DFT results

DFT (r2SCAN) predicts that a neutral missing Se atom in FeSeS (space group P213) (cell size N_atoms = 24) has an average outward displacement of the defect's nearest neighbors of -0.049 Å and a largest host-atom relaxation distance of 0.181 Å.
DFT (r2SCAN) gives a neutral Na vacancy (site 1 of 2) in Na2MnSnSe4 (space group I-4) (32-atom cell) an average outward displacement of the defect's nearest neighbors of -0.223 Å and a largest host-atom relaxation distance of 0.565 Å.
DFT (r2SCAN) gives a neutral missing Hf atom (site 2 of 3) in Hf6C5 (space group R-3m) (cell size N_atoms = 33) an average outward displacement of the defect's nearest neighbors of 0.126 Å and a largest host-atom relaxation distance of 0.740 Å.
DFT (PBEsol) predicts that a neutral missing vanadium atom in VMo2CrN4 (space group P3m1) (cell size N_atoms = 32) has an average outward displacement of the defect's nearest neighbors of 0.077 Å and a largest host-atom relaxation distance of 0.200 Å.
DFT (r2SCAN) gives a neutral Ni-on-Ga antisite (11-fold site) in MgNi6Ga8 (space group R-3) (30-atom cell) an average outward displacement of the defect's nearest neighbors of -0.056 Å and a largest host-atom relaxation distance of 0.173 Å.
r²SCAN+D3(BJ) predicts that a neutral Pt antisite on the S site (site 5 of 8) in PtTiNb2S8 (space group P3m1) (cell size N_atoms = 36) has an average outward displacement of the defect's nearest neighbors of 0.044 Å and a largest host-atom relaxation distance of 0.122 Å.
DFT (r2SCAN) gives a neutral H vacancy in Sr2AlO3H (space group I4mm) (35-atom cell) an average outward displacement of the defect's nearest neighbors of 0.004 Å and a largest host-atom relaxation distance of 0.017 Å.
DFT (r2SCAN) gives a neutral Ti antisite on the Mo site (site 2 of 3) in TiMo7 (space group R-3m) (cell size N_atoms = 32) an average outward displacement of the defect's nearest neighbors of 0.018 Å and a largest host-atom relaxation distance of 0.032 Å.
DFT (r2SCAN) predicts that a neutral missing Te atom (site 3 of 3) in MgZn5S3Te3 (space group P3m1) (cell size N_atoms = 36) has an average outward displacement of the defect's nearest neighbors of -0.277 Å and a largest host-atom relaxation distance of 0.525 Å.
DFT (r2SCAN) predicts that a neutral missing Sr atom in SrAg2Al5 (space group Immm) (cell size N_atoms = 32) has an average outward displacement of the defect's nearest neighbors of -0.025 Å and a largest host-atom relaxation distance of 0.083 Å.
DFT (r2SCAN) gives a neutral Ag antisite on the Al site (site 2 of 3) in YAg7Al5 (space group C2) (cell size N_atoms = 26) an average outward displacement of the defect's nearest neighbors of 0.038 Å and a largest host-atom relaxation distance of 0.145 Å.
hybrid DFT (HSE06) predicts that a neutral Zn antisite on the Cd site (site 2 of 2) in CdZnSeTe (space group I212121) (cell size N_atoms = 32) has an average outward displacement of the defect's nearest neighbors of -0.134 Å and a largest host-atom relaxation distance of 0.153 Å.
DFT (r2SCAN) predicts that a neutral Mg-on-Cr antisite in Mg2Cr3GaS8 (space group R-3m) (28-atom cell) (remark: not the ground state) has an average outward displacement of the defect's nearest neighbors of 0.108 Å and a largest host-atom relaxation distance of 0.120 Å.
DFT (r2SCAN) gives a neutral Si antisite on the W site in TiWSi (space group Pnma) (cell size N_atoms = 24) an average outward displacement of the defect's nearest neighbors of -0.019 Å and a largest host-atom relaxation distance of 0.092 Å.
DFT (PBEsol) predicts that a neutral missing Nb atom in Nb2InC MAX phase (cell size N_atoms = 32) has an average outward displacement of the defect's nearest neighbors of -0.006 Å and a largest host-atom relaxation distance of 0.078 Å.
DFT (r2SCAN) gives a neutral Al vacancy in Sr2PtAl (space group R3m) (28-atom cell) an average outward displacement of the defect's nearest neighbors of 0.245 Å and a largest host-atom relaxation distance of 0.246 Å.
r²SCAN+D3(BJ) gives a neutral missing Nb atom in 2H-NbTe2 (space group P63/mmc) (cell size N_atoms = 24) an average outward displacement of the defect's nearest neighbors of -0.007 Å and a largest host-atom relaxation distance of 0.134 Å.
DFT (r2SCAN) predicts that a neutral missing Se atom (next to 3 Cd and 1 Pb) in PbCd3SSe3 (space group Pmm2) (cell size N_atoms = 32) has an average outward displacement of the defect's nearest neighbors of -0.547 Å and a largest host-atom relaxation distance of 0.723 Å.
DFT (r2SCAN) predicts that a neutral S antisite on the Se site in ordered ScSe0.25S0.75 (space group Cmmm) (cell size N_atoms = 32) has an average outward displacement of the defect's nearest neighbors of -0.072 Å and a largest host-atom relaxation distance of 0.081 Å.
DFT (r2SCAN) predicts that a neutral Au vacancy in Ca3LaAu4 (space group Im-3m) (32-atom cell) has an average outward displacement of the defect's nearest neighbors of 0.022 Å and a largest host-atom relaxation distance of 0.049 Å.
DFT (r2SCAN) predicts that a neutral Si antisite on the Pd site in HfPd2Si2 (space group I4/mmm) (cell size N_atoms = 25) has an average outward displacement of the defect's nearest neighbors of 0.083 Å and a largest host-atom relaxation distance of 0.165 Å.
DFT (r2SCAN) predicts that a neutral missing Mg atom in CsMgAgS2 (space group Cmme) (cell size N_atoms = 30) has an average outward displacement of the defect's nearest neighbors of 0.116 Å and a largest host-atom relaxation distance of 0.212 Å.
DFT (r2SCAN) gives a neutral missing Al atom (next to 6 Al, 4 Cu and 1 Pt) in Pt2Ni2Cu2Al9 (space group P-3m1) (cell size N_atoms = 45) an average outward displacement of the defect's nearest neighbors of -0.049 Å and a largest host-atom relaxation distance of 0.182 Å.
DFT (r2SCAN) predicts that a neutral Ca-on-Al antisite in Ca2PtAl3 (space group R-3m) (24-atom cell) has an average outward displacement of the defect's nearest neighbors of 0.119 Å and a largest host-atom relaxation distance of 0.128 Å.
DFT (r2SCAN) predicts that a neutral N vacancy (next to 6 Hf) in MgHf3N4 (space group Pm-3m) (32-atom cell) has an average outward displacement of the defect's nearest neighbors of 0.042 Å and a largest host-atom relaxation distance of 0.042 Å.
DFT (PBEsol) predicts that a neutral missing La atom in La6UO12 (space group R-3) (cell size N_atoms = 38) has an average outward displacement of the defect's nearest neighbors of 0.311 Å and a largest host-atom relaxation distance of 0.464 Å.
DFT (r2SCAN) gives a neutral Al-on-Ga antisite (site 3 of 3) in Ga3AlNAs3 (space group Pm) (32-atom cell) (remark: doubtful: the result may have an error that comes from the set-up or the analysis) an average outward displacement of the defect's nearest neighbors of -0.041 Å.
DFT (r2SCAN) gives a neutral missing Al atom (10-fold site) in Ag2Cu3Al8 (space group Cmmm) (cell size N_atoms = 26) an average outward displacement of the defect's nearest neighbors of -0.021 Å and a largest host-atom relaxation distance of 0.213 Å.
DFT (r2SCAN) predicts that a neutral Sn vacancy (site 1 of 2) in SrCaSn2Te4 (space group P2/m) (32-atom cell) has an average outward displacement of the defect's nearest neighbors of 0.106 Å and a largest host-atom relaxation distance of 0.136 Å.
DFT (r2SCAN) gives a neutral Ni antisite on the Co site in Co2Pt6Ni (space group Fmmm) (cell size N_atoms = 27) an average outward displacement of the defect's nearest neighbors of 0.009 Å and a largest host-atom relaxation distance of 0.040 Å.
DFT (r2SCAN) gives a neutral missing In atom in SrCuInSe3 (space group P21/m) (cell size N_atoms = 24) an average outward displacement of the defect's nearest neighbors of 0.102 Å and a largest host-atom relaxation distance of 0.396 Å.
r²SCAN+D3(BJ) gives a neutral missing Sn atom (site 1 of 5) in ordered SnS1.2Se0.8 (space group P3m1) (cell size N_atoms = 45) an average outward displacement of the defect's nearest neighbors of 0.033 Å and a largest host-atom relaxation distance of 0.943 Å.